Simulation summary

When Fe2Pd2Ni3 (C2/m) (-0.8% biaxial strain in the (001) plane) is calculated with GGA-PBEsol, the total magnetic moment per atom is 1.16 μB per atom. When Ta$_{4}$HfW$_{5}$ (P4/mmm, #123) is calculated with HSE, the computed E$_{g}$ is 0.00 eV. We ran r2SCAN-L on cesium lead bromide (CsPbBr$_{3}$) (R$\bar{3}$c, #167) and found that its formation enthalpy is -1.56 eV atom⁻¹. We ran HSE on Sc$_{2}$Ir$_{3}$Pb$_{2}$ (R3m, #160) (in the Sc$_{2}$Ir$_{3}$Sn$_{2}$ lattice) and found that its computed E$_{g}$ is 0.00 eV. We ran PBEsol+SOC on MoPt3 (Pm-3m) (-1.5% biaxial strain in the (001) plane) and found that its computed E$_{g}$ is 0.00 eV. We ran r²SCAN on Sc$_{5}$As$_{4}$Te (Immm, #71) and found that its volume is 21.5 A^3/atom. We ran r2SCAN+rVV10 on MoSnS$_{2}$Se$_{2}$ (C2/m, #12) and found that its ⟨d$_{NN}$⟩ (Mo site, 6-fold coordination) is 2.508 Å. When NaLiMgZrSe$_{4}$ (P2/m, #10) (ε = -1.5% along [100], all other strain components zero) is calculated with GGA-PBEsol, the m$_{h}$* (harmonic average over directions) is 0.395 m0, the strain energy per atom is 1.447 meV/atom and the uniaxial stress (+ tensile, − compressive) is -1.413 GPa. We ran HSE on Zn$_{5}$STe$_{4}$ (I$\bar{4}$, #82) and found that its a is 9.486 Å, its cell parameter along the c axis is 5.993 Å, its crystallographic density D$_{x}$ is 5.354 g/cc and its avg. NN distance r$_{NN}$ is 2.513 Å. When Mg7Sn (Fm-3m) (+3% biaxial strain in the (001) plane, other dimensions held) is calculated with HSE, the computed E$_{g}$ is 0.00 eV. We ran HSE on FeIn$_{4}$ (Im$\bar{3}$m, #229) and found that its DOS near E$_{F}$ (about ±0.2 eV) is 0.364 states/eV per atom. We ran rVV10 on C$_{4}$H$_{6}$N$_{2}$Te$_{2}$Ge (Pmmn, #59) (P = 1 GPa) and found that its softest optical mode frequency at q = 0 (negative if unstable) is 23.46 cm-1. We ran HISS on USiS (P4/nmm, #129) (+0.8% biaxial strain parallel to (001)) and found that its total magnetic moment per atom is 0.66 μB per atom. We ran PET-OMat-S (machine-learned potential) on TaWIrPt$_{5}$ (Amm2, #38) and found that its G$_{H}$ is 103.7 GPa, its polycrystalline Young's modulus (Hill) is 275.8 GPa, its ν$_{VRH}$ is 0.329, its polycrystalline longitudinal sound velocity is 4.469 km/s, its polycrystalline shear wave velocity is 2.254 km/s and its θ$_{D}$ from elastic constants is 301.3 K. We ran HSE12 on SrPd$_{2}$O$_{6}$ (P$\bar{3}$1m, #162) and found that its computed E$_{g}$ is 0.00 eV. When Yb$_{4}$As$_{2}$O (I4/mmm, #139) is calculated with r²SCAN, the formation enthalpy is -2.21 eV atom⁻¹. When TaNbCo$_{3}$Al$_{3}$ (P4mm, #99) is calculated with MACE-MPA-0 (machine-learned potential), the volume is 13.9 A^3/atom. When Sc$_{6}$GaSi (P$\bar{6}$m2, #187) is calculated with TM, the formation enthalpy is -0.39 eV atom⁻¹. When In$_{2}$AsP (P1, #1) is calculated with GGA-PBEsol (remark: doubtful: the gap is so narrow that the bands may be crossed or inverted), the computed E$_{g}$ is 0.11 eV. When Co$_{3}$CuAl$_{4}$ (Pmmm, #47) (in the Rh$_{3}$CuAl$_{4}$ lattice) is calculated with vdW-DF-cx, the total magnetic moment per atom is 0.12 μB per atom. We ran GGA-PBEsol on AlGa (R$\bar{3}$m, #166) (-1.5% biaxial strain parallel to (0001)) (remark: doubtful: the k-mesh, or the interpolation on it, may be too coarse; without LO-TO splitting) and found that its highest-frequency Γ mode without LO–TO splitting is 253 cm-1. We ran r2SCAN+D3(BJ) on MgCd8 (I4/mmm) and found that its computed E$_{g}$ is 0.00 eV. When Y3Sc3C2 (C2) is calculated with HSE (remark: doubtful: it includes the strain energy of another functional's geometry), the formation enthalpy is -0.30 eV atom⁻¹. When TiSnTaS$_{6}$ (R3, #146) (+0.8% biaxial strain parallel to (0001)) is calculated with rVV10, the volume is 22.2 A^3/atom. When Cr$_{3}$Au$_{5}$ (Cmmm, #65) is calculated with MS1 (remark: not the ground state; doubtful: it includes the strain energy of another functional's geometry), the formation enthalpy is 0.02 eV atom⁻¹. When Sn$_{5}$Se$_{6}$ (R$\bar{3}$m, #166) is calculated with rev-vdW-DF2, the DOS near E$_{F}$ (about ±0.4 eV) is 0.448 states/eV per atom. When BeMg$_{3}$S$_{2}$Se$_{2}$ (R3m, #160) is calculated with r²SCAN, the m$_{h}$* (harmonic average over directions) is 0.643 m0. We ran MACE-MPA-0 (machine-learned potential) on Na$_{6}$HgSn$_{2}$ (C2/m, #12) (remark: doubtful: it relaxed to a cell whose proportions differ from the given one's by over 8%) and found that its G$_{H}$ is 7.21 GPa, its polycrystalline Young's modulus (Hill) is 19.30 GPa, its ν$_{VRH}$ is 0.338, its polycrystalline longitudinal sound velocity is 2.877 km/s, its polycrystalline shear wave velocity is 1.422 km/s and its θ$_{D}$ from elastic constants is 153.3 K. We ran HSE on BaCu$_{3}$Si (P4/nmm, #129) and found that its formation enthalpy is -0.16 eV atom⁻¹. When Mg$_{6}$GaAl (P4/mmm, #123) is calculated with PET-OMAD-S (machine-learned potential), the softest optical mode frequency at q = 0 (negative if unstable) is 98.39 cm-1. When CoNi$_{2}$In (I$\bar{4}$m2, #119) is calculated with AM05, the total magnetic moment per atom is 0.48 μB per atom. We ran HSE on La$_{4}$SnPbO$_{10}$ (P2/m, #10) and found that its minimum first-shell distance around Sn is 2.060 Å and its distance from tin to the furthest atom in its first coordination sphere is 2.156 Å.